Simulation summary

| Compound | Space group | System | Method | Result |
|---|---|---|---|---|
| Pb3ZnSeTe3 | Cm | - | GGA-PBEsol | V/N 31.3 Å³ per atom |
| TiSiC₂ | R3m | - | HSE | computed electronic band gap 2.09 eV |
| La₂AlSi₂ | Immm | - | GGA-PBEsol | speed of sound (longitudinal, polycrystalline) 5.154 km/s; v_t (polycrystal) 3.025 km/s; Debye temperature (elastic) 352.7 K |
| K₂GeH₆ | P3̄m1 | - | DD-RSH-CAM | computed direct gap E_g,dir 3.264 eV |
| MoP₂ | C2/m | on the lattice of NbP2 | SCAN | electronic density of states near the Fermi level (within about 0.2 eV) 0.336 states/eV per atom |
| Y₂ZrN₃ | P3̄m1 | - | PET-OMAD-S (machine-learned potential) | Hill-averaged shear modulus G_H 137.4 GPa; Hill-averaged Young's modulus 335.5 GPa; C11 374.8 GPa; C12 105.1 GPa; C13 119.5 GPa; C33 367.9 GPa |
| Sr₃CaCu₂ | P4/mmm | - | DFT-LDA | electronic density of states near the Fermi level (within about 0.2 eV) 0.905 states/eV per atom |
| IrAg₂CuAl₄ | P3m1 | - | r²SCAN | lowest optical phonon frequency at Γ (imaginary shown as negative) 42.35 cm-1 |
| Pb2Sn2Se2TeS | Cm | -1.6% uniaxial strain along [010] | GGA-PBEsol | strain energy per atom 1.282 meV/atom; axial stress under uniaxial loading (tensile positive) -0.923 GPa |
| Mg₃N₂ | R3̄c | -0.5% uniaxial strain along [0001] | r²SCAN | lowest optical phonon frequency at Γ (imaginary shown as negative) 231.2 cm-1; average lattice thermal conductivity at room temperature 16.86 W m-1 K-1; basal-plane (⊥ c) lattice thermal conductivity at room temperature 16.39 W m-1 K-1; κ_ph ∥ c at room temperature 17.80 W m-1 K-1; mean κ_lat of the monoisotopic crystal at room temperature 17.67 W m-1 K-1 |
| Na₃CrH₆ | R3̄ | - | PET-OMat-S (machine-learned potential) | lowest optical phonon frequency at Γ (imaginary shown as negative) 75.45 cm-1 |
| CsRbTe | F4̄3m | - | GGA-PBEsol | Hill-averaged shear modulus G_H 4.67 GPa; Hill-averaged Young's modulus 12.38 GPa; C11 19.33 GPa; C12 8.24 GPa; C44 4.16 GPa |
| CsY₂TlTe₄ | P6̄m2 | - | GGA-PBEsol | Debye temperature (elastic) 175.5 K |
| TiO₂ | C2/m | - | r²SCAN | mean bond length between the Ti site and its 6 nearest neighbours 1.957 Å |
| Ba₂HfTiRh₂P₄ | C222 | - | HSE | electronic density of states near the Fermi level (within about 0.4 eV) 0.317 states/eV per atom; Hill-averaged shear modulus G_H 30.48 GPa; Hill-averaged Young's modulus 81.09 GPa; largest normal-mode wavenumber at the simulation cell's Brillouin-zone center 365.5 cm-1; alloy formation enthalpy from the I4̄m2 parent compounds BaTiRhP₂ and BaHfRhP₂ 6.906 meV/atom; Poisson's ratio (Hill) 0.330 |
| Al3As2Sb | I-4m2 | - | PET-OMat-S+D3(BJ) (machine-learned potential) | bulk elastic modulus 66 GPa |